First-principles data

We ran DFT-r2SCAN on Ba$_2$AuIn$_3$ (Cm, no. 8) (P = 8 GPa) and found that its calculated electronic band gap is 0.00 eV.

When CuAl$_7$ (Pmmm, no. 47) is calculated with DFT-HSE06, the calculated electronic band gap is 0.00 eV.